Computed values

- Lu$_{4}$Hf$_{3}$O$_{12}$ (P$\bar{1}$, #2), V$_{\mathrm{Hf}}$ (q = 0), Wyckoff position 2i (0.15, 0.6, 0.33), Hf-rich limit: r2SCAN defect formation energy 16.1 eV
- Ba$_{2}$SrIrO$_{6}$ (C2/m, #12), V$_{\mathrm{O}}$ (q = 0), Wyckoff position 4i (0.28, 0, 0.22), O-rich limit: r2SCAN defect formation energy 3.2 eV